Q: What does DFT-r2SCAN give for substitutional Cr on the Si site at the Si-core 90° Shockley partial in the basal plane of SiC (P6$_{3}$mc, no. 186) (4H polytype, Burgers vector 1/3⟨1-100⟩, line along ⟨11-20⟩, glide plane (0001), core structure: glide set, with the single-period reconstruction, one defect per 12.3 Å of line) (remark: not checked against measurements)?
A: The (+1/0) transition level above the bulk valence band maximum for the defect at the dislocation core is 0.87 eV, the (0/-1) transition level above the bulk valence band maximum for the defect at the dislocation core is 1.53 eV and the charge transition level ε(0/-1) in the bulk, relative to the VBM is 2.19 eV.

Q: What does rev-vdW-DF2 give for the reaction Ti(CH2)Cl3* → TiCl3* + CH2* on Si/Ti-terminated C54-TiSi2(131) (axes a < b < c) (remark: this method missed its lab check)?
A: The barrier height from the adsorbed reactant to the transition state is 0.56 eV.

Q: What does HSE06 on r²SCAN+rVV10 geometries give for α-In$_{2}$Se$_{3}$-type monolayer GaInTe$_{3}$ (Te-Ga-Te-In-Te, bottom to top) (relaxation started from the polar configuration with the tetrahedral metal site below the octahedral one) (remark: not checked against measurements)?
A: The computed E$_{gap}$ is 0.8 eV.

Q: What does DFT-HSE06 give for an In dangling bond with two P and one O back bonds near the interface between Al$_{2}$O$_{3}$ and In-terminated InP(001) (0.4 Å into the InP from interface 2, the lower cation-terminated (001) face of InP against Al2O3, total charge +1, reaction: In-H → bare In + H in a nearby bond) (remark: one path at one site in one model; the atom ends bonded to another, not bare; the bonds that change differ from those named; the products have a lower arrangement; not checked against measurements)?
A: The final-state energy relative to the neutral passivated site and a hole at the InP valence-band maximum is -0.23 eV.

Q: What does optB88-vdW//rev-vdW-DF2 give for the reaction Rh(acac)(CO)2* → Rh(CH3C(O)CHC(CH2)O)(CO)2* + H* on Rh(211) precovered with 11.2 H per nm² (1.78 nm² cell, acac: acetylacetonate) (remark: the same calculation in rev-vdW-DF2 missed its lab check on clean surfaces' barriers; the barrier may be too high, as the path starts above the reactants' lowest state)?
A: The barrier height from the adsorbed reactant to the transition state is 0.94 eV, the apparent activation barrier, referenced to the gas-phase reactant is -1.91 eV and the TS energy shift, covered minus clean surface, gas-referenced is 1.49 eV.

Q: What does HSE06-D3(BJ)//r²SCAN+rVV10 give for the etch step (*Si)GeBr3 + Br(g) → *Si• + GeBr4(g) (Br• breaking the last Ge-Si back bond, from the Ge side) on mono-H-terminated Si(111), one H per top-layer Si (A = 1.15 nm² per surface cell) (remark: this method missed its lab check on barriers; a barrierless path may exist; its electronic state is in doubt; semilocal DFT tends to lower or remove radicals' barriers)?
A: The barrier height measured from the adsorbed state is 0.70 eV, the reverse reaction barrier with the products still adsorbed is 1.12 eV and the overall activation barrier including product desorption (maximum energy increase from any state to a subsequent one) is 0.70 eV.

Q: What does RPBE give for O-vacancy defect near the interface of an amorphous La$_{2}$O$_{3}$ film on amorphous HfO$_{2}$ (0.5 Å into the amorphous HfO2 from interface 1, total charge 0, reaction: the O vacancy + H2 → 2 H on its cations) (remark: one path at one site in one model; may include a change elsewhere in the stack; not checked against measurements)?
A: The formation energy of the final state from the neutral site and gas-phase H$_{2}$ is -1.10 eV.

Q: What does HSE06 on r²SCAN geometries give for an H atom (neighbours In at 1.68 Å (which has 4 O), Ga at 2.17 Å (3 O); nearest O at 2.46 and 2.49 Å) at an O vacancy holding one H (charge -1; as H on metal; the missing O was bonded to 1 In and 2 Ga; nearest metals Ga at 1.4 Å, Ga at 1.6 Å, In at 2.4 Å, Ga at 2.8 Å and Ga at 3.4 Å) in amorphous In-Ga oxide (In:Ga = 1:5) (remark: such values missed their lab check, which had only other elements; a learned potential made the glass; metals trap two of the electrons, and in HSE06 such forms are almost never as stable as charge +1)?
A: The electric quadrupole coupling constant C_Q of the ²H nucleus is 0.076 MHz and the EFG tensor asymmetry is 0.18.

Q: What does r²SCAN molecular dynamics give for the recoil ejection of As from the surface of adsorbate-free GaAs(110) (one trajectory, outermost As atom with 3 As-Ga bonds to the surface given 10.06 eV at 50° from the outward surface normal, random unshadowed azimuth, cell area 1.35 nm², T = 0 K)?
A: The As height change z(15.84 fs) − z(0) is 0.51 angstrom, the As height change z(32.37 fs) − z(0) is 1.04 angstrom, the As height change z(48.48 fs) − z(0) is 1.53 angstrom, the As height change z(65.7 fs) − z(0) is 2.00 angstrom, the As height change z(86.68 fs) − z(0) is 2.51 angstrom and the As height change z(112.17 fs) − z(0) is 3.03 angstrom.

Q: What does PBEsol on r²SCAN+rVV10 geometries give for a free-standing (101) slab of polar orthorhombic (Pca21) Hf$_{0.5}$Zr$_{0.5}$O$_{2}$ with 8 cation layers (polar axis [001], Hf planes alternating with Zr planes, NH-for-O substitution at a coverage of 1 per 37 Å² on each surface) (remark: not checked against measurements; includes the effect of the field from its faces' net charge; the bare film is only metastable; it may have no barrier to the lower form; only metastable)?
A: The substitution energy relative to the clean slab, per O replaced by NH, with NH$_{3}$ as reactant and H$_{2}$O as by-product (negative if exothermic) is 0.859 eV.

Task: estimate the DFT-r2SCAN result for ZnS (F-43m) (in tension along [100], other stresses relaxed).
Answer: separation of the zinc–sulfur neighbours most extended by the load at 27.5% applied tensile strain 2.471 angstrom and separation of the zinc–sulfur neighbours most extended by the load at 30% applied tensile strain 2.490 angstrom

Q: What does LAK on r²SCAN geometries give for an O atom (bonded to 1 In, 1 Ga and 1 Zn; 2.76 Å from the defect) at interstitial H (charge +1; as a hydroxyl; nearest metals Zn at 2.4 Å, Ga at 2.4 Å, Zn at 2.6 Å, In at 2.7 Å and Ga at 3.3 Å) in amorphous InGaZnO_x (In/Ga/Zn molar ratio 1/1/4) (remark: such values missed their lab check; a learned potential made the glass; includes a lasting rearrangement of the glass)?
A: The C_Q(¹⁷O) is 5.15 MHz.

Task: estimate the r²SCAN on r²SCAN+rVV10 geometries result for an N atom (bonded to 3 H, and to Si of the surface) of intact adsorbed NH3 on (100)-oriented Si$_{0.5}$Ge$_{0.5}$ with a bare surface (tilted dimers, p(2×2) superstructure) (adsorbate coverage of 0.82 per nm²) (remark: one random arrangement of the alloy).
Answer: ground-state q$_{Bader}$(N) -1.39 e, q$_{Bader}$(N) with the core hole (hole charge included) -1.38 e and Bader electrons gained by the adsorbate upon core-hole creation (overestimates the charge transfer) 0.28

Task: estimate the rev-vdW-DF2 on r²SCAN+rVV10 geometries result for one Ar atom in amorphous HfAl2O5 (at one cell's lowest site, centred 0.74 Å from the nearest atom of the undisturbed glass, closest contact Ar to O 2.59 Å) (remark: not checked against measurements; a learned potential made the glass; bonds of the glass change; counted from a lower form of the glass).
Answer: incorporation energy E$_{inc}$ (free-gas reference, negative means bound) 2.06 eV

Q: What does LDA on r²SCAN+rVV10 geometries give for a short-circuited Re(0001)/Hf$_{0.5}$Zr$_{0.5}$O$_{2}$(001)/Re(0001) capacitor with a polar Pca2_1 film (8 cation layers, ordered alloy, hcp Re strained to match the film, abrupt interfaces, single domain, polarization referenced to cubic fluorite) (remark: the same calculation in r2SCAN+rVV10 missed its lab check; the electrode is strained by up to 5.5%; includes any change in the interface's bonding)?
A: The electron barrier change ΔΦ$_{n}$ upon polarization switching (away from the electrode minus toward it) is -0.84 eV.

Task: estimate the DFT-HSE06 result for diffusion of the O self-interstitial along the (110) twin boundary in monoclinic HfO2 (defect charge -2) (remark: the same calculation in r2SCAN missed its lab check; no finite-size charge correction).
Answer: migration activation energy E$_{a}$,m parallel to [001] 0.50 eV, in-plane migration barrier perpendicular to [001] 0.92 eV and minimum migration barrier over directions, relative to the bulk value 0.26 eV

Task: estimate the DFT-r2SCAN result for an O atom (bonded to 3 In and 1 Zn; 2.68 Å from the defect) at an O vacancy (charge +2; the missing O was bonded to 4 In; nearest metals In at 2.4 Å, In at 2.5 Å, In at 2.5 Å, In at 2.7 Å and Zn at 3.5 Å) in amorphous In-Zn oxide (In:Zn = 2:1) (remark: such values missed their lab check; a learned potential made the glass).
Answer: C_Q(¹⁷O) 3.43 MHz and EFG tensor asymmetry 0.60

Q: What does harmonic transition-state theory on r²SCAN+rVV10//rev-vdW-DF2 give for the reaction cyclo[C(CH)CHCHCHCH]* → cyclo[CCHCHCHCH]* + CH* on Si-terminated HfSi(210) (axes b < c < a) (remark: the same calculation in rev-vdW-DF2 missed its lab check on barriers)?
A: The lg(k$_{fwd}$/s⁻¹) at 200 °C is -3.0, the lg(k$_{fwd}$/s⁻¹) at 300 °C is -0.1, the lg(k$_{fwd}$/s⁻¹) at 400 °C is 1.9 and the log10 of the site-normalized backward rate constant in s⁻¹ at unit coverages, 300 °C is -3.9.

Q: What does ωB97M-V/SMD//B3LYP-D4 with no outer waters give for the aqueous conversion of [TiF(OH)2(H2O)3] (octahedral, doublet) to [TiF(OH)2(H2O)2] (trigonal bipyramidal, doublet) (balanced by liquid water) (remark: not checked against measurements)?
A: The standard Gibbs energy difference (products − reactants) at 25 °C is 3.7 kJ mol⁻¹.

Q: What does DFT-r2SCAN give for interstitial hydrogen near the Si(001)/SiO$_{2}$ interface (model 2) (bonded to 2 Si (charge +1) or 1 Si (charge -1), 1.1 Å into Si from interface 1) (remark: one site in one model; a metastable level in HSE06; includes a wider rearrangement of the stack; its depth differs with its charge; the same calculation in HSE06 missed its lab check)?
A: The ε(0/-1) − E$_{VBM}$, Si is 0.53 eV.

Q: What does r²SCAN+rVV10 give for polar orthorhombic (Pca21) Hf$_{0.5}$Zr$_{0.5}$O$_{2}$ with Al on 6.25% of the cation sites and compensating vacancies on 1.56% of the O sites ((001) layer under equibiaxial strain of +1%, one Hf$_{15}$Zr$_{15}$Al$_{2}$O$_{63}$ special quasi-random cell, domain-wall-free polarization reversal through the tetragonal phase) (remark: the tetragonal structure is distorted)?
A: The volume per cation site (TS) is 33.83 Å³ and the computed E$_{gap}$ (at the transition state) is 4.0 eV.

Q: What does DD-r²SCAN give for the (Zr$_\text{Sc}$–Zr$_\text{Sc}$) defect complex in cubic Sc$_{2}$O$_{3}$ (most stable geometry for each charge state) (remark: the pair may not be bound; not checked against measurements)?
A: The lowest eigenvalue of the elastic dipole tensor in charge state +2, with the Fermi level at the VBM (positive for lattice expansion) is 4.8 eV, the intermediate principal value of the elastic dipole tensor (positive = expansive) for charge state +2, Fermi level at the VBM is 5.0 eV and the P$_{1}$ in the +2 charge state for E$_{F}$ = E$_{v}$ (elastic dipole principal values ordered P$_{1}$ ≥ P$_{2}$ ≥ P$_{3}$, positive for dilatation of the crystal) is 5.4 eV.

Q: What does harmonic transition-state theory on optB88-vdW//rev-vdW-DF2 give for the reaction Hf(MeCp)* → Hf* + (MeCp)* on Hf/N-terminated HfN(100) (remark: the same calculation in rev-vdW-DF2 missed its lab check on barriers; DFT didn't follow the whole path)?
A: The lg(k$_{fwd}$/s⁻¹) at 200 °C is 0.5, the lg(k$_{fwd}$/s⁻¹) at 300 °C is 2.6, the lg(k$_{fwd}$/s⁻¹) at 400 °C is 4.0 and the log10 of the site-normalized backward rate constant in s⁻¹ at unit coverages, 300 °C is 11.2.

Q: What does ωB97M-V//r²SCAN+rVV10 give for the reaction La(CF3COO)* + Cl* + CF3COOH(g) → La(CF3COO)2* + HCl(g) at a top La atom (originally bonded to 8 Cl) on LaCl$_{3}$(10-10) surface (A = 1.96 nm² per surface cell) (remark: not checked against measurements)?
A: The reaction energy ΔE for taking up the ligand is -0.25 eV.

Q: What does RPBE on r²SCAN geometries give for vacancy-mediated migration of Pt in Al$_{2}$Au (Fm-3m, no. 225) (begun from Pt on an Al site and an Al vacancy, lowest pair configuration with Pt relocated to an Au site) (remark: not checked against measurements; the host rearranges differently round the pair and the lone vacancy)?
A: The vacancy–solute binding energy, positive for attraction is 0.82 eV.

Task: estimate the DFT-r2SCAN result for a free-standing wire, 0.61 nm across and running along [100], of RhSi (Pnma, no. 62) (12 atoms/cell, cell formula Rh$_{6}$Si$_{6}$).
Answer: fraction of bulk bonds broken in the ideal cut (bond cutoff 2.89 Å) 33 % and fraction of undercoordinated atoms in the ideal bulk-cut structure 92 %

Task: estimate the ωB97M-V//r²SCAN+rVV10 result for aniline adsorbed on GaN(10-10), with one NH2 on each top Ga and one H on each top N (coverage 1.01 per nm², intact) (remark: not checked against measurements).
Answer: binding energy to the surface (negative if bound) -0.72 eV

Task: estimate the ωB97M-V/SMD//B3LYP-D4 result for acid hydrolysis of the Si–N bond in the silicon nitride cluster model SiF$_{3}$-NHSiH$_{3}$ by H$_{3}$O⁺ in aqueous solution (1 extra explicit H2O, etchant concentration 1 mol/L, stepwise via adduct) (remark: this method missed its lab check; with so few waters the separated reactants lie too high, so the etchant seems too reactive).
Answer: ΔG of the reactant complex vs. separated reactants (25 °C) 32.3 kJ mol⁻¹, relative Gibbs energy of TS1 (Si-O formation, 25 °C, separated reactants taken as zero) 54.7 kJ mol⁻¹, relative free energy ΔG of the adduct IM1 at 25 °C (separated reactants taken as zero) 8.4 kJ mol⁻¹, Gibbs energy ΔG of transition state 2 (transfer of hydrogen) relative to the infinitely separated reactants at 25 °C 31.2 kJ mol⁻¹, Gibbs energy ΔG of the 2nd intermediate (addition complex) relative to the infinitely separated reactants at 25 °C 13.8 kJ mol⁻¹ and G(TS3) − G(separated reactants) at 25 °C for Si–N bond breaking with 2 H transfers 41.2 kJ mol⁻¹

Task: estimate the DFT-HSE06 result for an O dangling bond (backed by one Si) near the interface of SiO2 on 3C-SiC(001) (3.6 Å into the amorphous SiO2 from interface 1, Fermi level at the VBM of 3C-SiC, against H2 molecules) (remark: one site in one model; not checked against measurements).
Answer: formation energy in charge state 0, referenced to the H-passivated site 3.27 eV

Q: What does ωB97M-V//ωB97X-D3(BJ) give for the gas-phase reaction SiCl3(CH2CH2CH3) + Si(CH3)(OSiH3)3 → SiCl2(CH3)(CH2CH2CH3) + SiCl(OSiH3)3 (second reactant: a molecular model of a methyl; surface modeled: a low-k organosilicate) (remark: not checked against measurements)?
A: The ΔG of reaction at 100 °C and 1 bar is -10.8 kJ mol⁻¹, the ΔG of reaction at 200 °C and 1 bar is -11.5 kJ mol⁻¹, the ΔG of reaction at 300 °C and 1 bar is -12.1 kJ mol⁻¹ and the ΔG of reaction at 400 °C and 1 bar is -12.6 kJ mol⁻¹.

Q: What does DFT-HSE06 give for V_Ga near the interface of pseudomorphic Al$_{0.5}$Ga$_{0.5}$N on GaN(0001) (d = 3.5 Å into Al$_{0.5}$Ga$_{0.5}$N from interface 2, (000-1) N-face of GaN abutting Al$_{0.5}$Ga$_{0.5}$N, NN: 4 N) (remark: one site in one model; the defect moves or rebonds away from this site)?
A: The net spin magnetic moment in charge state +4 is 1 μB, the shortest N···N separation across the vacancy, charge state +4 is 1.26 angstrom and the maximum Hirshfeld spin moment on a single atom (N), charge state +4 is 0.74 μB.

Task: estimate the r²SCAN+rVV10 result for rock salt ZnO with Se on 4.17% of the anion sites (stress-free, Zn48O46Se2 cell).
Answer: average volume per cation 20.01 Å³